Simulation summary

r2SCAN predicts that the (131) Ni5SrP3 surface [Cmcm] (spin-restricted) has a surface energy of 1.41 J/m².
r2SCAN gives Cs4(CN)I3 [Cm] a volume of 41.4 Å³ per atom.
r²SCAN+U predicts that FeF3 [Pmma] has a largest atomic moment of 3.88 μB, a magnetisation of 0.00 T and a lead of parallel spins over the best other order of -87 meV per magnetic atom. Measurements on FeF3 (R-3c) find a saturation magnetisation of 0.004 T (300 K, weak ferromagnetic moment). Measurements on FeF3 (pyrochlore, Fd-3m) find an ordered moment of 3.32 μB (for Fe, neutron diffraction).
PBEsol gives Al4RhCoFe2 [R-3m] a volume of 11.8 Å³ per atom.
r²SCAN+U gives NiLiO2 [I41/amd] a shear modulus of 87 GPa and a Young's modulus of 216 GPa.
r2SCAN predicts that Gd2O3 [R-3c] has a density of 7.87 g/cm³ and a cohesive energy of 6.99 eV/atom. In experiments on Gd2O3 (Ia-3), the density is 7630 kg/m³.
r2SCAN predicts that NiMn3Si [P213] has a density of 6.60 g/cm³, an energy above competing phases of 31 meV/atom, a cohesive energy of 4.13 eV/atom and a states at Fermi level of 0.44 per eV per atom.
r²SCAN+rVV10 gives Sb2SiSe5 [P21/c] a formation energy of -0.34 eV per atom.
r2SCAN predicts that TcAu2Tl5 [P21/m] has a density of 12.29 g/cm³, an energy above competing phases of 46 meV/atom, a cohesive energy of 2.94 eV/atom and a states at Fermi level of 0.47 per eV per atom.
r²SCAN+U predicts that MoFeO3 [R3c] has a largest altermagnetic splitting of 0.22 eV, a mean altermagnetic splitting of 0.039 eV and a lead of the best altermagnetic order over the best other of 0.1 meV per magnetic atom.
r2SCAN predicts that the (210) surface of Rh7IrAl8 [Pm-3m] has a surface energy of 2.39 J/m².
r²SCAN+U predicts that MgNi2GeO5 [C2/m] has a formation energy of -1.93 eV per atom.
r2SCAN gives Sn3Pd13Ni4 [Imma] a volume of 14.8 Å³ per atom.
HSE06 predicts that VAl2MnSe5 [Pm] has a theoretical band gap of 1.48 eV.
r²SCAN+rVV10 gives Y3RuSb6 [R-3m] a volume of 27.5 Å³ per atom.
r2SCAN predicts that InY4N5 [R3m] has a volume of 15.1 Å³ per atom.
the learned potential PET-MAD, at its own relaxed structure and not DFT's gives Ca2As [I4/mmm] a volume in a learned potential, at its own relaxed structure of 27.06 Å³ per atom, a formation energy in a learned potential, at its own relaxed structures of -1.116 eV per atom and an energy above rivals in a learned potential, at its own relaxed structures of 37 meV per atom.
r2SCAN gives Tc2BiKO6 [R3] a theoretical band gap of 1.15 eV.
r²SCAN+U predicts that Fe3BaCsO6 [P21] has a formation energy of -1.97 eV per atom.
r²SCAN+rVV10 gives VPbCsSe4 [P-1] a net magnetic moment of 0.00 μB per atom.
r2SCAN predicts that Ga2TaO3 [P21/m] has a formation energy of -1.79 eV per atom.
r2SCAN gives ScMnO3 [R3m] a shear modulus of 62 GPa and a Young's modulus of 168 GPa.
HSE06 gives MgK6Si8 [Pa-3] a theoretical least direct gap of 2.62 eV.
r²SCAN+U+rVV10 gives SnCo2O5 [P21/c] (spin-restricted) a density of 6.79 g/cm³.
G0W0 from r²SCAN predicts that VAlO4 [P3121] has a theoretical excess of the least direct gap over the band gap by G0W0, before the exciton of 0.00 eV.
r²SCAN+DMFT at 600 K with a fixed double counting, paramagnetic predicts that Hf2W4Co6Si [R-3m] (double counting: fixed, bands: r2scan, kelvin: 600) has a paramagnet's gap by DMFT of 0.0 eV, a mass enhancement by DMFT of 1.20, an electronic heat capacity coefficient γ by DMFT, per formula unit of 20.5 mJ/(mol K²), a paramagnet's largest lasting local moment along one axis by DMFT of 0.10 μB and a largest instantaneous local moment along one axis by DMFT of 1.42 μB.
r²SCAN+rVV10 predicts that ScZn3AgSe5 [C2221] has a net magnetic moment of 0.00 μB per atom.
HSE06 gives Ag4Se2O3 [P213] a volume of 18.4 Å³ per atom.
r2SCAN predicts that IrYB [P21/c] has a formation energy of -0.85 eV per atom.
r2SCAN gives Co7H [R-3m] a lowest optical vibration at Γ of 70 cm⁻¹ and a highest vibration at Γ, without the longitudinal shift of 960 cm⁻¹.
r²SCAN+rVV10 predicts that GeSi2Se6 [P-31m] has a density of 5.02 g/cm³, an energy above competing phases of 119 meV/atom and a cohesive energy of 3.64 eV/atom.
r²SCAN+U+rVV10 predicts that TiPbO2 [P4/mmm] has a formation energy of -1.90 eV per atom.